DFT results

crystal	system	method	remark	net areal density of Al atoms added per cycle at 100 °C [atoms/nm²]	net areal density of Co atoms added per cycle at 100 °C [atoms/nm²]	net areal density of Al atoms added per cycle at 200 °C [atoms/nm²]	net areal density of Co atoms added per cycle at 200 °C [atoms/nm²]
thermal ALD of CoAl on Al/Co-terminated CoAl(110) from Co(iPr-amd)2, then AlI3, then H2	doses: 10 Pa for 2 s then 100 Pa for 10 s then 100 Pa for 10 s, with 5 s purges, iPr-amd: N,N'-diisopropylacetamidinate	a mean-field microkinetic model on optB88-vdW//rev-vdW-DF2 (worse than guessing on published processes)	this model missed its lab check; the precursor already loosens a ligand as it lands; the model has no sink for the precursor's carbon, so any that stays limits growth; no growth of CoAl, with solid AlN favoured; that may be false, as this functional puts deposition too far uphill; not yet steady	0.00	0.0072	0.00	0.027